Computed values

clean (100) facet of the cubic polymorph of TaN (distorted structure), surface Ta atom (bonded to 5 N, and to O of the adsorbate; 0.5 Å below the adsorbate-free surface's top heavy atom; one of 2 alike) beside the adsorbed product of the step MoO2Cl2 → MoO2Cl* + Cl*, coverage 0.65 per nm² / r2SCAN on r2SCAN+rVV10 geometries (remark: the thin slab distorts; the surface is metastable, as it has a lower form; the program warned about the relaxation's electronic state; the product may have lower forms) / Bader charge on Ta in the ground state: 2.18 e / Bader charge of Ta with the core hole (hole charge included): 1.70 e / initial-state Ta 4f7/2 CLS range over like atoms (max − min): 0.14 eV